First-principles data

Formula  Symmetry  System  Method  Remark  Shortest distance from Nb to the nearest Nb [Å]  Shortest distance from Nb to the nearest Ni [Å]  Shortest distance from Nb to the nearest Si [Å]  Shortest distance from Ni to the nearest Ni [Å]  Shortest distance from Ni to the nearest Si [Å]  Shortest distance from Si to the nearest Si [Å]
NiSi (nickel monosilicide)  Pnma  niobium atoms randomly occupying nickel lattice sites, 12.0 per 100 lattice sites, or 24% of the Ni sites  DFT-PBEsol  the lattice partly rebuilt itself on relaxing; a cell changed shape, which a film might not allow; not fully relaxed  2.66  2.48  2.44  2.42  2.14  2.35